Simulation summary

At the PBEsol+D3(BJ) level, a (010) film of Ag3O4 (~9 Å thick) shows a calculated band gap of 0.0 eV. At the DFT (PBEsol) level, a neutral Al-site vacancy (V_{Al}) in Hf2Zr2Al3 (No. 65) (simulation box of 28 atoms) shows a density of states within about 0.4 eV of the Fermi level of 0.656 states/eV per atom.